Computed values

With GGA-PBE, we obtain for In7P6As (Cm) a calculated Eg (direct) of 0.492 eV. With GW (G0W0 from PBE), we obtain for Cs2Se (cesium selenide) (P21/c) a calculated Eg (direct) of 3.026 eV. With HSE06@PBE, we obtain for In2O3 (indium oxide) (C2/m) (+1% uniaxial strain along [001]) a calculated Eg (direct) of 2.480 eV. In experiments on unstrained In2O3 (cubic, Ia-3), the band gap is 2.8 eV. Calculations on Hf2N2O (C2/c) (-3% biaxial strain in the (001) plane) with rSCAN yield a calculated Eg (direct) of 2.563 eV. Calculations on SnSi5C6 (P3m1) (-1.5% uniaxial strain along [11-20]) with HSE06@PBE yield a calculated Eg (direct) of 3.330 eV. Calculations on In4Sb3P (P-43m) with r²SCAN (remark: doubtful: the gap is so narrow that the bands may be crossed or inverted) yield a calculated Eg (direct) of 0.043 eV. Calculations on a two-dimensional crystal of GaS (gallium sulfide) (+1.2% biaxial strain in its plane) with PBE0 yield a calculated Eg (direct) of 3.642 eV. With GGA-PBEsol, we obtain for SrCaSi (strontium calcium silicide) (Pnma) (-1% biaxial strain in the (001) plane) a calculated Eg (direct) of 0.283 eV. Calculations on Pb3Sn2O7 (lead tin oxide) (I4/mmm) (at 5 GPa) with GGA-PBEsol yield a calculated Eg (direct) of 2.373 eV. Calculations on SnO (Pmn21) (-2% biaxial strain in the (010) plane) with HSE03 yield a calculated Eg (direct) of 2.425 eV. Experiment gives unstrained SnO (P4/nmm) a smallest direct gap of 2.5 eV. With GGA-PBEsol, we obtain for Pb2SnTiO6 (lead tin titanium oxide) (P4mm) a calculated Eg (direct) of 2.063 eV. With GGA-PBE, we obtain for RbTlBi2O4 (C2) (+2% uniaxial strain along [100]) a calculated Eg (direct) of 2.160 eV.